According to r2SCAN, Ba3VSe5 (I4/mcm) has an atomic volume of 30.7 Å3/atom. At the r2SCAN level, ZnSi (R-3m) shows an atomic volume of 14.5 Å3/atom. At the PBEsol level, BaMgAg2 (R-3m) shows an intrinsic resistivity at 300 K of 15.9 micro-ohm cm. According to SG4, Sc3Ru2Cd (P4/mmm) has a single-crystal elastic constant C44 of 51.55 GPa, a VRH Poisson's ratio of 0.305, a longitudinal sound velocity vl (polycrystalline) of 5.017 km s⁻¹, an aggregate shear-wave velocity VS of 2.658 km s⁻¹ and a Debye temperature ΘD from the average sound velocity of 338.9 K. According to HSE06, AuIrS2 (R-3m) (uniaxially strained by +2% along [0001], zero transverse strain) has an avg. NN distance rNN of 2.353 Å, a minimum first-shell coordination distance d_min of Au of 2.344 Å and a longest Au–neighbour distance in the first coordination sphere of 2.344 Å. According to r2SCAN+SOC, Ti4TaV3Mn2 (Amm2) (+2% [100] uniaxial strain) has an average DOS within approximately ±0.2 eV of the Fermi level of 1.258 states/eV per atom, a strain energy per atom of 2.919 meV atom⁻¹ and a uniaxial normal stress (compression negative) of 3.170 GPa. At the MACE-MPA-0 (machine-learned potential) level, TiAu2 (I4/mmm) (+2.4% [100] uniaxial strain) (remark: without LO-TO splitting) shows a maximum zone-center phonon frequency (no LO-TO splitting) of 199 1/cm. At the PBEsol level, Zn4Bi2IBr (I-4) shows a lowest optical phonon frequency at Γ (imaginary shown as negative) of 26.73 1/cm. According to MACE-MPA-0 (machine-learned potential), Nb3Ir (Pm-3n) (+1% biaxial strain in (001), no Poisson relaxation) has a strain energy per atom of 5.016 meV atom⁻¹ and an average in-plane stress (σxx + σyy)/2 (tensile > 0) of 4.518 GPa. At the LDA level, Ta2NbWS6 (R3) (remark: doubtful: it includes the strain energy of another functional's geometry) shows an E_f of -1.02 eV atom⁻¹. At the PET-MAD-S 1.6 (machine-learned potential) level, Rb2NbSeCl5 (I4mm) (at a pressure of 4 GPa) shows an atomic volume of 24.9 Å3/atom. At the MS1 level, AgRhTe2 (R-3m) shows an atomic volume of 27.1 Å3/atom.